Within r2SCAN, an H atom (neighbours Zn at 1.73 Å (which has 3 O), Ga at 1.76 Å (4 O); nearest O at 2.48 and 2.51 Å) at an O vacancy with one H 2.8 Å away (charge -1; as H on metal; the missing O was bonded to 2 Ga and 1 Zn; the metals nearest to the vacant site are Ga at 1.5 Å, Ga at 1.5 Å, Zn at 2.6 Å, Ga at 3.5 Å and Zn at 3.5 Å) in amorphous Ga-Zn oxide (Ga:Zn = 2:1) (remark: such values missed their lab check, which had only other elements; a learned potential made the glass; metals trap two of the electrons) is found to have a quadrupole coupling C_Q of ²H of -0.035 MHz and a field-gradient asymmetry η of 0.80.
An H atom (neighbours Zn at 1.69 Å (which has 4 O), Zn at 1.91 Å (4 O), Zn at 2.00 Å (4 O); nearest O at 2.58 and 2.59 Å) at interstitial H (charge -1; as H on metal; nearest metals Zn at 1.7 Å, Zn at 1.9 Å, Zn at 2.0 Å, Zn at 3.1 Å and Zn at 3.4 Å) in amorphous In-Ga-Zn oxide (In:Ga:Zn = 1:3:6) was studied in LAK on r2SCAN geometries (remark: such values missed their lab check, which had only other elements; a learned potential made the glass; usually not the lowest form at this charge; includes a lasting rearrangement of the glass), where its quadrupole coupling C_Q of ²H equals -0.039 MHz and its field-gradient asymmetry η equals 0.85.